DFT results

| compound | case | functional | remark | ΔE_sol for host + wurtzite ZnO → doped host + monoclinic HfO2 [eV per Zn] |
|---|---|---|---|---|
| isolated slab with 6 metal-atom layers built from bulk ferroelectric Pca21 Hf0.5Zr0.5O2 in the (001) orientation | polarization parallel to c, Hf and Zr on alternate planes, 1×2 cell, 2 × (OH⁻ added at the polarization's positive face, H⁺ added at its negative face), 1 Zn substituting Hf and 1 O vacancy per 53 Å² cell, dopants in the outermost cation layer at the polarization's positive face | LDA on r2SCAN+rVV10 geometries | not checked against measurements; the doped film is only metastable | 0.421 |